Computed values

hcp Ru [P63/mmc], Ni on Ru's site next to a vacancy of Ru, in the lowest form on its migration path by RPBE (remark: a rival form or path lies close; the same calculation in PBEsol missed its lab check) -> lowest principal value of the elastic dipole (positive if it expands the crystal) -12.5 eV, middle principal value of the elastic dipole (positive if it expands the crystal) -11.9 eV, highest principal value of the elastic dipole (positive if it expands the crystal) -9.2 eV